Calculated properties

Formula	Case	Method	Remark	Result
Cl in the Σ5 (001) twist grain boundary of BCC Mo	areal solute density 1/0.99 nm⁻²	r²SCAN	only its sign was checked against measurements	change in ideal work of separation per segregant atom, Rice-Wang thermodynamic model, segregant at its most favourable site on either fracture surface (negative if embrittling) -4.38 eV; work of separation with solute minus that without, per area (solute at the most stable site of either fracture surface) -0.71 J/m^2
Ti dopant in an asymmetrical Σ9 [1-10] (111)/(-1-15) tilt grain boundary of FCC Cu	areal solute density 1/1.00 nm⁻²	RPBE	only its sign in r2SCAN was checked against measurements	change in ideal work of separation per segregant atom, Rice-Wang thermodynamic model, segregant at its most favourable site on either fracture surface (negative if embrittling) 0.11 eV
Co at the (21-31) twin boundary in hcp Ru	one solute atom per 0.93 nm²	RPBE	only its sign in r2SCAN was checked against measurements	Δ(2γ_int) per solute atom in the Rice-Wang model, solute in the as-cleaved position (negative = embrittling) 0.16 eV
O at the coincidence interface of Ir(111) with TiN(001)	one solute atom per 1.02 nm², matched at 16:11 surface cells, rotated by 4.3°, TiN strained by 3.6% and 0.3%	r²SCAN	this method missed its lab check; an idealized interface, with no sites tried inside the TiN	Δ(2γ_int) per solute atom in the Rice-Wang model, solute on the TiN fracture surface (negative = embrittling) -2.43 eV; change in Griffith work of interfacial separation due to the solute, per unit area, solute on the TiN free surface after cleavage -0.38 J/m^2
S substituting for Ru at the Σ9 (221)[1-10] symmetric tilt grain boundary in CsCl-type RuAl	one solute atom per 0.80 nm²	RPBE	not checked against measurements	change in ideal work of separation per segregant atom, Rice-Wang thermodynamic model, segregant at its most favourable site on either fracture surface (negative if embrittling) -2.71 eV
C at the coincidence interface of Mo(110) with N-terminated wurtzite AlN(000-1)	one solute atom per 0.84 nm², matched at 6:5 surface cells, rotated by 19.5°, AlN strained by 1.4% and -0.6%	RPBE	the same calculation in r2SCAN missed its lab check; an idealized interface, with no sites tried inside the AlN	Rice-Wang change in work of separation per solute atom, solute on the Mo fracture surface (negative if embrittling) -0.28 eV